Simulation summary

We ran r2SCAN+rVV10 on MAX-phase Zr$_{2}$InN and found that its formation energy is -1.27 eV per atom. When Fe$_{4}$Ni$_{15}$As (#12) is calculated with DFT (r2SCAN), the formation energy is -0.12 eV per atom. We ran DFT (r2SCAN) on NaLiO (#129) and found that its formation energy is -1.66 eV per atom. When Cr2VO6 (P42/mnm) is calculated with DFT (r2SCAN), the formation energy is -2.36 eV per atom. We ran r2SCAN+rVV10 on FeNb$_{3}$Se$_{10}$ (#6) and found that its formation energy is -0.71 eV per atom. We ran r2SCAN+rVV10 on CsMo$_{6}$Te$_{7}$ (#148) and found that its formation energy is -0.46 eV per atom. We ran DFT (r2SCAN) on MoRh$_{3}$ (#221) and found that its formation energy is -0.20 eV per atom. We ran DFT (r2SCAN) on Ba$_{12}$V$_{4}$O$_{19}$ (#83) and found that its formation energy is -2.87 eV per atom.